Calculated properties

## TiN (100), bare, reaction Mo(PhEt)2 → Mo(PhEt)* + PhEt* (Mo(PhEt)2 = bis(ethylbenzene)molybdenum) at a full inhibitor layer of trimethoxy(propyl)silane (bound by Si(nPr)(OMe)3 → SiC5H13O2* + CH3O*; 1.7 per nm²), less one molecule per cell,, 1.78 nm² of surface per supercell
r2SCAN+rVV10 results
remark: not checked against measurements; its electronic state is in doubt
reaction energy (from the separated reactants to the adsorbed products): -1.13 eV

## scission of CHOH* into HCO* and H* on the (011) face of PtSi terminated by Si (axes b < a < c)
r2SCAN+rVV10//rev-vdW-DF2 results
remark: not checked against measurements
reaction energy (each species adsorbed separately): -0.91 eV

## amorphous WO3 with 4.1 OH per nm² (a model of tungsten's native oxide), reaction Ru(C6H6)(chd) → Ru(C6H6)* + chd (Ru(C6H6)(chd) = (benzene)(1,3-cyclohexadiene)ruthenium), 1.46 nm² cell
HSE06-D3(BJ)//r2SCAN+rVV10 results
remark: not checked against measurements; its electronic state is in doubt; may be too low, as electrons probably enter the slab's coarsely sampled conduction band; one patch of a glass that a learned potential made
reaction energy (from the separated reactants to the separated products): 0.33 eV

## bare (110) face of tungsten, reaction HfCl4 → HfCl3* + Cl* at a full inhibitor layer of isopropanol (bound by iPrOH → C3H7O* + ½ H2; 4.0 per nm²), 1.48 nm² of surface per supercell
optB88-vdW//r2SCAN+rVV10 results
remark: not checked against measurements; the inhibitors move aside, over an unknown barrier
reaction energy (from the separated reactants to the adsorbed products): -0.73 eV

## Ru(0001), with a quarter layer of O in hcp hollows (2×2), reaction MoOCl4 → MoOCl3* + Cl*, 1.01 nm² cell
optB88-vdW//r2SCAN+rVV10 results
remark: not checked against measurements
reaction energy (from the separated reactants to the adsorbed products, with the surface annealed): -3.66 eV

## bare (111) face of copper, reaction HfCl4 → HfCl3* + Cl* at a full inhibitor layer of CF3COOH (bound by CF3COOH → C2O2F3* + ½ H2; 6.1 per nm²), less one molecule per cell,, 1.48 nm² of surface per supercell
rev-vdW-DF2//r2SCAN+rVV10 results
remark: not checked against measurements; the inhibitors move aside, over an unknown barrier
reaction energy (from the separated reactants to the adsorbed products): -0.98 eV

## reaction Ru(cyclo[C(CHCH3)CHCHCHCH])(EtCp)* → Ru(EtCp)* + cyclo[C(CHCH3)CHCHCHCH]* on Ru/Si-terminated CsCl-type RuSi(110)
optB88-vdW//rev-vdW-DF2 results
remark: this method puts whole depositions too far uphill
reaction energy (each species adsorbed separately): -0.84 eV

## bare (110) face of molybdenum, reaction IiPr → C9H15N2* + H* (by C-H scission; IiPr = 1,3-diisopropylimidazol-2-ylidene), 1.12 nm² of surface per supercell
optB88-vdW//r2SCAN+rVV10 results
remark: not checked against measurements
reaction energy (from the separated reactants to the adsorbed products, with the surface annealed): -3.69 eV

## amorphous SiO2 with 4.1 OH per nm², reaction O-[C4H12NSi]* + Hf(OtBu)4 → O-Hf(OtBu)3* + [C4H12NSi]OtBu (Hf(OtBu)4 = tetrakis(tert-butoxo)hafnium) at a full inhibitor layer of bis(dimethylamino)dimethylsilane (bound by SiMe2(NMe2)2 + H* → SiC4H12N* + C2H7N; 2.1 per nm²), less one molecule per cell,, 1.45 nm² cell
ωB97M-V//r2SCAN+rVV10 results
remark: not checked against measurements; one patch of a glass that a learned potential made; the reference layer relaxed to a lower form; the slab has a lower form
reaction energy (from the separated reactants to the adsorbed products): -0.57 eV
reaction energy (from the separated reactants to the separated products): 0.10 eV

## CHCHCH_ad → CHCHC_ad + H_ad on δ-Ni<sub>2</sub>Si (100) (Ni-terminated, axes b < a < c)
rev-vdW-DF2 results
remark: not checked against measurements
reaction energy (each species adsorbed separately): 0.21 eV

## disordered RuO2 layer on Ru(0001), with 3.8 OH per nm² (a model of ruthenium's native oxide), reaction O-[C3H9Si]* + MoCl5 → O-MoCl4* + [C3H9Si]Cl at a full inhibitor layer of (dimethylamino)trimethylsilane (bound by SiMe3(NMe2) + H* → SiC3H9* + C2H7N; 2.5 per nm²), 1.57 nm² cell
optB88-vdW//r2SCAN+rVV10 results
remark: not checked against measurements; its electronic state is in doubt; one patch of a glass that a learned potential made; other bonds change too
reaction energy (from the separated reactants to the adsorbed products): -1.61 eV
reaction energy (from the separated reactants to the separated products): -1.19 eV

## reaction Al(CH3)2(Cp)* → Al(CH3)(Cp)* + CH3* on Al-terminated γ-TiAl(110)
rev-vdW-DF2 results
remark: this method puts whole depositions too far uphill
reaction energy (each species adsorbed separately): -0.07 eV

## OH-terminated amorphous Al<sub>2</sub>O<sub>3</sub> (7.2 OH nm⁻²), reaction [C2H5O]* + Ru(tmm)(CO)3 → [C2H5O]Ru(tmm)(CO)2* + CO (Ru(tmm)(CO)3 = tricarbonyl(trimethylenemethane)ruthenium) at a full inhibitor layer of ethanol (bound by EtOH + OH* → C2H5O* + H2O; 5.4 per nm²), less one molecule per cell,, 1.11 nm² of surface per supercell
ωB97M-V//r2SCAN+rVV10 results
remark: not checked against measurements; one patch of a glass that a learned potential made; the separated products may be too high; the slab has a lower form
reaction energy (from the separated reactants to the separated products): 0.90 eV

## otherwise H-covered Si(001)-2×1 with rebonded SB steps, reaction Br* + H* → HBr(g) (recombinative desorption) at the two atoms of the upper terrace's last dimer (Ge-Br and Ge-H), 4.73 nm² cell
RPBE//r2SCAN+rVV10 results
remark: not checked against measurements
reaction energy (to the separated products): 1.73 eV
reaction energy (to the adsorbed products, before desorption): 1.73 eV
desorption energy of the gaseous product: 0.00 eV

## reaction Al(CH<sub>3</sub>)<sub>2</sub>Cl* + ScCl<sub>3</sub>* → Al(CH<sub>3</sub>)<sub>2</sub>Cl<sub>2</sub>* + ScCl<sub>2</sub>* on the Al/Sc-terminated Al<sub>3</sub>Sc(111) surface
RPBE//rev-vdW-DF2 results
remark: this method puts whole depositions too far uphill
reaction energy (each species adsorbed separately): 0.94 eV

## reaction SiCl2CH3* → SiClCH3* + Cl* on Si-terminated ZrSi2(021) (axes c < a < b)
rev-vdW-DF2 results
remark: not checked against measurements
reaction energy (each species adsorbed separately): -0.56 eV

## iodine transfer from adsorbed TiI3 to the Si-terminated TiSi(210) surface (b < c < a setting) to form adsorbed TiI2
rev-vdW-DF2 results
remark: this method puts whole depositions too far uphill
reaction energy (each species adsorbed separately): 0.55 eV

## surface reaction RhCl(PF3)2* + Al* ⟶ Rh(PF3)2* + AlCl* on the Rh(211) slab
optB88-vdW//rev-vdW-DF2 results
remark: this method puts whole depositions too far uphill; a bond is so stretched that an adsorbate may be little more than its pieces
reaction energy (each species adsorbed separately): -0.60 eV

## Cu<sub>2</sub>O(100) with a bridging OH density of 5.6 nm⁻², as a model of the native oxide on Cu, reaction [C5H7O2]* + Ru(tmm)(CO)3 → [C5H7O2]Ru(tmm)(CO)2* + CO (Ru(tmm)(CO)3 = tricarbonyl(trimethylenemethane)ruthenium) at a full inhibitor layer of acetylacetone (enol) (bound by Hacac + OH* → C5H7O2* + H2O; 2.8 per nm²), 1.43 nm² of surface per supercell
optB88-vdW//r2SCAN+rVV10 results
remark: not checked against measurements; the separated products may be too high
reaction energy (from the separated reactants to the separated products): 1.08 eV

## SiH<sub>3</sub>SiHSiH<sub>3</sub>* → SiH<sub>3</sub>SiH* + SiH<sub>3</sub>* on Ni/Si-terminated NiSi(111)
r2SCAN+rVV10//rev-vdW-DF2 results
remark: not checked against measurements
reaction energy (each species adsorbed separately): -0.66 eV

## low-k organosilicate glass (SiCOH) with a 2:3 CH3:Si ratio (Si<sub>27</sub>C<sub>18</sub>O<sub>45</sub>H<sub>54</sub> supercell), reaction Si-O + H2O → Si-OH + H-O of one molecule with one Si-O bond, average of 3 typical bonds
r2SCAN on r2SCAN+rVV10 geometries results
remark: the same calculation in r2SCAN+rVV10 missed its lab check on reaction energies; the glass is a bond-switching model
reaction energy (from the free gas and the empty glass, negative if favourable): 0.18 eV

## HCN(ads) → CN(ads) + H(ads) on Si-terminated CoSi<sub>2</sub>(111)
optB88-vdW//rev-vdW-DF2 results
remark: not checked against measurements
reaction energy (each species adsorbed separately): 0.30 eV

## surface reaction between IrCl(CO)<sub>3</sub>* and AlH<sub>3</sub>* giving Ir(CO)<sub>3</sub>* and AlH<sub>3</sub>Cl* on iridium (111)
rev-vdW-DF2 results
remark: this method puts whole depositions too far uphill; a bond is so stretched that an adsorbate may be little more than its pieces
reaction energy (each species adsorbed separately): -1.19 eV

## amorphous MoO<sub>3</sub> with 4.1 OH/nm² (model of the native oxide on Mo), reaction O-H* + HfCl4 → O-HfCl3* + HCl at a full inhibitor layer of (dimethylamino)trimethylsilane (bound by SiMe3(NMe2) + H* → SiC3H9* + C2H7N; 2.7 per nm²), less one molecule per cell,, 1.46 nm² of surface per supercell
optB88-vdW//r2SCAN+rVV10 results
remark: not checked against measurements; a surface atom is drawn up, over an unknown barrier; one patch of a glass that a learned potential made
reaction energy (from the separated reactants to the adsorbed products): -0.73 eV
reaction energy (from the separated reactants to the separated products): -0.37 eV

## clean GaN(11-20) surface, reaction Ga(CH3)3(g) → Ga(CH3)2* + CH3* (dissociative adsorption; Ga(CH3)2 goes to the N atom and CH3 to the Ga atom) at two bonded surface atoms (bare Ga and bare N), slab model with a 1.14 nm² lateral cell
rev-vdW-DF2//r2SCAN+rVV10 results
remark: not checked against measurements
reaction energy (from the separated reactants to the product): -1.80 eV

## reaction IrCp(CO)* → Ir(Cp)* + CO* on Al/Ir-terminated IrAl(110)
r2SCAN+rVV10//rev-vdW-DF2 results
remark: this method puts whole depositions too far uphill
reaction energy (each species adsorbed separately): -0.40 eV

## the reaction SiF* + H* → HF* + Si* on Si-terminated TaSi2(10-12)
RPBE//rev-vdW-DF2 results
remark: not checked against measurements
reaction energy (each species adsorbed separately): 1.30 eV

## otherwise clean Si(001) 2×1 surface with one P atom in the nearest equivalent outermost-layer site not bonded to the site, reaction SiH2Cl* → SiH2* + Cl* (decomposition of an adsorbed fragment; the group's Cl moves to a surface Si atom that is three or more bonds from its site, and its Si atom bonds to a surface Si atom that is two bonds from its site) at the two atoms of one dimer (Si-SiH2Cl and Si-Cl), slab model with a 2.36 nm² lateral cell
RPBE//r2SCAN+rVV10 results
remark: not checked against measurements; a state with two lone dangling bonds may have a lower, spin-polarized form; its electronic state is in doubt
reaction energy: -0.28 eV

## Si(001)-(2×1) with all other surface sites capped by H, reaction Si2H5* → SiH* + SiH4(g) (elimination from an adsorbed fragment; the group's SiH3 leaves with one of its own H atoms) at the two atoms of one dimer (Si-Si2H5 and Si-H), slab model with a 2.36 nm² lateral cell
r2SCAN+rVV10 results
remark: not checked against measurements
reaction energy (to the separated products): 2.06 eV
reaction energy (to the adsorbed products, before desorption): 1.83 eV
desorption energy of the gaseous product: 0.23 eV

## Si<sub>4</sub>O<sub>5</sub>N<sub>2</sub> glass, reaction Si-O + H2O → Si-OH + H-O of one molecule with one Si-O bond, average of 3 typical bonds
rev-vdW-DF2 on r2SCAN+rVV10 geometries results
remark: the same calculation in r2SCAN+rVV10 missed its lab check on reaction energies; a learned potential made the glass; at some sites the attacked bond doesn't fully break
reaction energy (from the free gas and the empty glass, negative if favourable): 0.95 eV

## H elimination from adsorbed cyclo[CCHCHCHCH] to adsorbed cyclo[CCCHCHCH] plus adsorbed H on the Al-terminated RuAl(100) surface
RPBE//rev-vdW-DF2 results
remark: not checked against measurements
reaction energy (each species adsorbed separately): 0.09 eV

## bare (111) face of platinum, reaction Mo(NMe2)4 → Mo(NMe2)3* + NMe2* (Mo(NMe2)4 = tetrakis(dimethylamido)molybdenum), 1.07 nm² of surface per supercell
optB88-vdW//r2SCAN+rVV10 results
remark: not checked against measurements; its electronic state is in doubt; other bonds change too
reaction energy (from the separated reactants to the adsorbed products, with the surface annealed): -3.45 eV